DFT results

According to DFT-r2SCAN, TaTiCo3Cu (space group R3m) (+2.4% uniaxial deformation along [0001]) has a calculated band gap of 0.00 eV.

At the LAK level, Co2In (space group P63/mmc) shows a density of states within about 0.2 eV of the Fermi level of 0.674 states/eV per atom, a spin polarisation near the Fermi level of -64.55 % and a largest spin moment on one atom of 2.074 μB.

According to DFT-r2SCAN, SnPtS4 (space group Imma) (in the SnPtSe4 lattice) has a mean distance to the nearest neighbour of 2.468 Å and a mean distance from the S site to its 3 nearest neighbours of 2.541 Å.

At the DFT-HSE06 level, Na2ZnSiSe4 (space group I-4) shows a calculated smallest direct gap of 3.328 eV and a hole mass (harmonic mean over directions) of 0.579 m_e.

According to DFT-PBEsol, cubic antiperovskite Ba3SnO (-3% uniaxial deformation along [001]) (remark: without LO-TO splitting) has a highest zone-center phonon frequency of 220 cm-1.

At the DFT-HSE06 level, Cd5BeS3Te3 (space group Cm) (-1.2% equibiaxial strain in (001)) shows a calculated band gap of 1.64 eV.

At the DFT-HSE06 level, AgGaTe2 (space group I-42d) (biaxially strained by +1.5% in the (001) plane, cell otherwise fixed) shows a mean electron effective mass of 0.09 m_e.

At the TASK level, InAl6P7 (space group R3m) shows a mean electron effective mass of 0.33 m_e.

At the HSE06+D3(BJ) level, In2Ga4SeS5 (space group Cm) shows a calculated smallest direct gap of 1.984 eV.

According to DFT-PBEsol, BaSrTi2O6 (space group R3m) (remark: doubtful) has a hole mass (harmonic mean over directions) of 1.357 m_e.

According to PET-OMAD-S (machine-learned potential), PbZn3Te4 (space group R3m) has a formation energy of -0.31 eV/atom.

At the PBEsol+DMFT level, ScHf2VC4 (space group P2/m) shows a largest lasting moment of a d shell in the paramagnet of 0.054 μB, a largest instantaneous moment of a d shell of 1.700 μB and a mass enhancement of the quasiparticles of 1.051.

At the r2SCAN+D3(BJ) level, SO3 (space group P21/c) (+2% equibiaxial strain in (001)) shows an onset of strong absorption (10 per μm) of 7.048 eV, a reflectance at 589 nm of 6.484 %, a refractive index at 589 nm of 1.683, an extinction coefficient at 589 nm of 0.000, a refractive index at 193 nm of 2.013 and an extinction coefficient at 193 nm of 0.002.

At the PET-OMAD-S (machine-learned potential) level, Ti2Ir (space group Fd-3m) (+1.2% equibiaxial strain in (111)) shows an energy relative to the unstrained cell of 3.022 meV/atom and a mean in-plane stress, positive in tension of 2.525 GPa.

According to DFT-r2SCAN, ordered Mo0.5W0.5O3 (space group P4mm) (-2.4% uniaxial deformation along [110]) (remark: doubtful: two programs disagree under PBEsol) has a hole mass (harmonic mean over directions) of 2.481 m_e and an energy relative to the unstrained cell of 11.88 meV/atom.

According to GLLB-SC, YTaO4 (space group P-4m2) (remark: doubtful) has a mean electron effective mass of 1.07 m_e.

At the DFT-r2SCAN level, BaNi3 (space group R-3m) (-1.5% biaxial strain in the (0001) plane) shows a strain normal to the (0001) plane of 0.549 %.

At the DFT-r2SCAN level, Mg4Hg2S5Se (space group P3m1) shows a hole mass (harmonic mean over directions) of 0.326 m_e.

According to DFT-r2SCAN, In4BNP4 (space group R3m) has a lattice constant a of 3.862 Å, a lattice constant c of 48.19 Å, a density of 4.867 g/cm³ and a mean distance to the nearest neighbour of 2.270 Å.

According to GW (G0W0 from HSE06), SbGaCl6 (space group C2) has a calculated band gap of 5.10 eV.

According to DFT-PBEsol, La2FeAlO6 (space group C2/m) (+2% equibiaxial strain in (001)) (remark: doubtful: two programs disagree under PBEsol) has a calculated band gap of 0.40 eV.

According to DFT-r2SCAN, ZrMn6AlIn3Sn2 (space group P-6m2) (ferromagnetic) (remark: doubtful: it includes the strain energy of another functional's geometry) has a formation energy of -0.03 eV/atom.

At the DFT-r2SCAN level, LaFe2Sn (space group P63/mmc) (on the lattice of LaFe2Ge) (remark: doubtful) shows an orbital moment of the most magnetic element of 0.058 μB.

According to r2SCAN+rVV10, PbZnSSe (space group R3m) has a volume of 27.2 Å³/atom.